Calculated properties

SnBiSbSe4 (space group R3m) was studied in DFT (LDA), where its E_form equals -0.4 eV/atom.
Within r²SCAN+rVV10, InB3N4 (space group P-6m2, #187) is found to have a N(E) within ~0.2 eV of E_F of 0.081 states/eV per atom.
Within DFT (LDA), WMoTe4 (space group P-6m2) (-1.5% biaxial strain in the (0001) plane) is found to have a volume per atom of 23 Å³/atom.
Within rev-vdW-DF2, GaN (space group Fmm2) (remark: doubtful) is found to have a b-axis lattice constant of 6.143 Å.
Cd2Zn2S3Se (space group P3m1) was studied in AM05+U, where its volume per atom equals 23 Å³/atom.
Zn3SeTe2 (space group P3m1) was studied in PET-OMat-S (machine-learned potential), where its volume per atom equals 28 Å³/atom.
Within PET-MAD-S 1.6 (machine-learned potential), TiNbGe2Si2 (space group F222, #22) (uniaxial strain ∥ [010]: +1%) is found to have a ΔE vs. the undeformed cell of 0.992 meV/atom and a tension-positive uniaxial stress of 2.049 GPa.
wurtzite CdS was studied in DFT-PBE, where its elastic Debye temperature θ_D equals 218.0 K. Experimentally, it has a Debye temperature of 215 K (from elastic constants, low-temperature limit, T = 0).